DFT results

## Si1−xGex (x = 0.03125)/Si1−xGex (x = 0.5) heterostructure on a (001) Si0.75Ge0.25 substrate
HSE06 + spin-orbit coupling results
electron barrier from the first layer into the second: 0.317 eV
hole barrier from the first layer into the second: -0.385 eV
calculated first layer's gap: 0.970 eV
calculated second layer's gap: 0.902 eV